DFT results

LDA predicts that Mg8Cu2AlZn in P422 has an atomic volume of 19 Å^3/atom. PBEsol gives RbK2P in Fm-3m an atomic volume of 31 Å^3/atom. PET-OMat-S (machine-learned potential) gives Sr3Ag2Cd2P4 in P-3m1 an atomic volume of 24 Å^3/atom. PBEsol+D3(BJ) gives GaAlSeS in P3m1 ((0001) biaxial strain, ε = -3%) an atomic volume of 21 Å^3/atom.